## Si2N2O (space group Cmc21), (010) surface, 11.1 Å film
GGA-PBE results
E_surf: 2.02 J/m2

## hexagonal Ag2 Ba2 Bi1 P1(11-20) surface (space group P-6m2), t_film = 7.1 Å
PET-MAD-S 1.6 (machine-learned potential) results
E_surf: 0.69 J/m2

## orthorhombic Mo1 W2(001) surface (space group Fmmm), t_film = 6.7 Å
PET-OMAD-S (machine-learned potential) results
E_surf: 3.52 J/m2

## orthorhombic As2 Ga3 Sb1(010) surface (space group Imm2), t_film = 12.6 Å
DFT-LDA results
remark: doubtful: it includes the strain energy of another functional's geometry
E_surf: 0.78 J/m2

## 4H-copper(0001) surface, t_film = 10.5 Å
PBE+D4 results
remark: doubtful: it includes the strain energy of another functional's geometry
E_surf: 1.96 J/m2
measured: Cu (Fm-3m): mean surface energy 1.78 J/m²

## rhombohedral Al2O3 (alumina) (space group R3m), (11-20) face, t_film = 7.5 Å
r2SCAN meta-GGA results
E_surf: 1.74 J/m2
measured: Al2O3 (phase not stated): mean surface energy 0.905 J/m² (face)

## ZrTa2C3 (space group P-3m1), (11-20) surface, 9.6 Å film
MACE-MPA-0 (machine-learned potential) results
E_surf: 2.88 J/m2

## LuInO3 (space group R-3), (10-11) surface, 9.2 Å film
SevenNet-l3i5 (machine-learned potential) results
E_surf: 1.64 J/m2

## orthorhombic As1 Ga3 P2(110) surface (space group Cmc2_1), t_film = 7.6 Å
GGA-PBE results
E_surf: 0.58 J/m2

## orthorhombic Si4 Ti1 V1(010) surface (space group Amm2), t_film = 6.9 Å
revPBE results
E_surf: 1.70 J/m2

## CoNiSi2 (space group P21), (001) surface, 4.4 Å film
GGA-PBEsol results
E_surf: 1.60 J/m2

## orthorhombic ordered NbAs0.5P0.5(100) surface (space group Imm2), t_film = 5.0 Å
DFT-LDA results
E_surf: 2.84 J/m2

## monoclinic La3 Lu1 O6(010) surface (space group Cm), t_film = 5.8 Å
SevenNet-l3i5 (machine-learned potential) results
remark: doubtful: the cell's symmetry or starting geometry may have kept it from a lower structure
E_surf: 0.84 J/m2

## monoclinic La1 Lu1 S3(100) surface (space group P2_1/m), t_film = 20.6 Å
GGA-PBE results
E_surf: 0.58 J/m2

## trigonal In3 N1 P2(11-20) surface (space group P3m1), t_film = 7.9 Å
PET-OMAD-S (machine-learned potential) results
E_surf: 0.55 J/m2

## monoclinic Cu5 Ni2(100) surface (space group C2/m), t_film = 4.1 Å
r2SCAN meta-GGA results
E_surf: 2.01 J/m2

## InGaAlAs3 (space group P3m1), (11-20) surface, 10.4 Å film
PET-MAD-S 1.6+D3(BJ) (machine-learned potential) results
E_surf: 0.79 J/m2

## trigonal ordered Sc0.5In0.5N(11-20) surface (space group P3m1), t_film = 5.3 Å
PW91 results
remark: doubtful: it includes the strain energy of another functional's geometry
E_surf: 1.46 J/m2

## rock salt cesium iodide(001) surface, t_film = 15.3 Å
GGA-PBEsol results
E_surf: 0.08 J/m2

## delta′-NbN (space group P63/mmc), (11-20) surface, 7.5 Å film
PET-MAD-S 1.6 (machine-learned potential) results
E_surf: 2.67 J/m2

## cubic Al2 Co1 Ir1(110) surface (space group Fm-3m), t_film = 4.1 Å
MACE-MPA-0 (machine-learned potential) results
E_surf: 2.05 J/m2

## monoclinic Ni5 Pd1(001) surface (space group P2/m), t_film = 6.1 Å
vdW-DF-cx results
remark: doubtful: it includes the strain energy of another functional's geometry
E_surf: 2.78 J/m2

## monoclinic ordered Hf0.5Ti0.5O2(100) surface (space group C2/m), t_film = 5.0 Å
PET-MAD-S 1.6 (machine-learned potential) results
E_surf: 1.22 J/m2

## anti-CdI2-type dititanium oxide(11-20) surface (space group P-3m1), t_film = 5.9 Å
GGA-PBE results
remark: doubtful: it includes the strain energy of another functional's geometry
E_surf: 2.29 J/m2

## trigonal Ca1 Mg2 Sb2(0001) surface (space group P-3m1), t_film = 15.2 Å
RPBE results
remark: doubtful: it includes the strain energy of another functional's geometry
E_surf: 0.47 J/m2

## Au3In (space group Pmmn), (100) surface, 9.4 Å film
DFT-LDA results
remark: doubtful: it includes the strain energy of another functional's geometry
E_surf: 1.07 J/m2

## GaAlS3 (space group C2/m), (100) surface, 22.7 Å film
revPBE results
remark: doubtful: it includes the strain energy of another functional's geometry
E_surf: -0.11 J/m2

## orthorhombic nickel monosilicide(001) surface (space group Pnma), t_film = 14.0 Å
MACE-MPA-0 (machine-learned potential) results
E_surf: 1.89 J/m2

## MnP-type PdGe (space group Pnma), (010) surface, 7.1 Å film
CHGNet 0.3.0 (machine-learned potential) results
E_surf: 0.61 J/m2

## PdNiSi2 (space group Pmn21), (100) surface, 10.2 Å film
DFT-LDA results
remark: doubtful: it includes the strain energy of another functional's geometry
E_surf: 2.01 J/m2

## Sc5AlN6 (space group C2/m), (100) surface, 13.4 Å film
GGA-PBE results
E_surf: 1.04 J/m2

## tetragonal ThSb2 (thorium diantimonide) (space group P4/nmm), (100) face, t_film = 4.4 Å
r²SCAN+rVV10 results
remark: doubtful: it includes the strain energy of another functional's geometry
E_surf: 0.96 J/m2